{"compound": "NaCu₆Se₄", "space_group": "R-3m", "method": "DFT (r2SCAN)", "interband ε2 at 0.5 eV": 16, "interband ε2 at 0.75 eV": 6.2, "interband ε2 at 1 eV": 2.7, "interband ε2 at 1.25 eV": 3.4, "interband ε2 at 1.5 eV": 3.6, "interband ε2 at 2 eV": 3.9}
{"compound": "CaLaIn6", "space_group": "P4/mmm", "method": "DFT (r2SCAN)", "spectral width of the hyperbolic regime [eV]": 0.00, "absorptive part ε2 of the interband dielectric function averaged from 800 to 2500 nm": 52}